Cs1 I6 Rb1 Sn1 in F-43m, #216
functional: revPBE
remark: doubtful: the cell and its end members may not have kept one structure
Cs2SnI6–Rb2SnI6 mixing energy (Fm-3m endmembers as reference): 0.684 meV per atom